Simulation summary

At the rev-vdW-DF2 level, H2 adsorbed on Ir(111) precovered with 7.8 F per nm² (1.03 nm² cell) (remark: an adsorbed state may be short-lived) shows a net Bader charge of the adsorbate of 0.18 e, a change in surface work function after adsorption of -0.14 eV and a wavenumber of the stiffest harmonic adsorbate mode of 2457 cm^-1.
At the r2SCAN+rVV10 level, AlH3(NEtMe2) adsorbed on bare Cu(111) (coverage 1.14 per nm², intact) (remark: at best metastable, as a reacted form is lower in r2SCAN+rVV10) shows a net Bader charge of the adsorbate of 0.36 e and a Φ(with adsorbate) − Φ(without adsorbate) of -1.92 eV.